Calculated properties

| crystal | space group | system | theory | remark | activation energy for Os-vacancy-mediated diffusion at equilibrium under Os-rich conditions, referenced to the most stable site [eV] | equilibrium activation energy for diffusion by the Al vacancy mechanism, relative to its most stable site (Os-rich limit) [eV] | equilibrium activation energy for diffusion by the Os vacancy mechanism, relative to its most stable site (Al-rich limit) [eV] | activation energy for Al-vacancy-mediated diffusion at equilibrium under Al-rich conditions, referenced to the most stable site [eV] |
|---|---|---|---|---|---|---|---|---|
| OsAl | Pm-3m, No. 221 | Zr impurity, chemical-potential range limited by precipitation of the pure elements or by vacancies forming spontaneously, without other compounds as competing phases | optB86b-vdW on r²SCAN geometries | the same calculation in r2SCAN missed its lab check; this route is in doubt | 5.17 | 5.86 | 3.37 | 7.00 |